| compound | symmetry | system | theory | remark | E$_{surf}$ [J/m^2] |
|---|---|---|---|---|---|
| CdHg$_{2}$S$_{3}$ (100) surface | I$\bar{4}$m2 | 8.3 Å thick | PBEsol | - | 0.29 |
| BaSrGe3 | Cmcm | (100) surface, 9.7 Å film | HSE06 | doubtful: it includes the strain energy of another functional's geometry | 0.77 |
| BaRhIrSn$_{2}$ (100) surface | P4/nmm | 9.2 Å thick | r2SCAN | - | 0.90 |
| SrOs$_{2}$O$_{6}$ (10$\bar{1}$1) surface | P$\bar{3}$1m | 13.6 Å thick | HSE06 | doubtful: it includes the strain energy of another functional's geometry | 0.40 |